Simulation summary

We ran harmonic transition-state theory on rev-vdW-DF2 on the reaction CH2OH* → CHOH* + H* on Mo(110) (remark: this method missed its lab check on barriers) and found that its log10 of the forward rate constant in s⁻¹ (200 °C) is 7.4, its log10 of the forward rate constant in s⁻¹ (300 °C) is 8.4, its log10 of the forward rate constant in s⁻¹ (400 °C) is 9.1 and its log10 of the backward rate constant in s⁻¹ (300 °C, per site at unit coverages) is 5.6. We ran harmonic transition-state theory on optB88-vdW//rev-vdW-DF2 on the reaction CHCHCHCCHCHO* + O* → CHCHCHCCHCO* + OH* on Ir(111) (remark: the same calculation in rev-vdW-DF2 missed its lab check on barriers) and found that its log10 of the forward rate constant in s⁻¹ (200 °C, per site at unit coverages) is -4.4, its log10 of the forward rate constant in s⁻¹ (300 °C, per site at unit coverages) is -1.4, its log10 of the forward rate constant in s⁻¹ (400 °C, per site at unit coverages) is 0.8 and its log10 of the backward rate constant in s⁻¹ (300 °C, per site at unit coverages) is -2.7.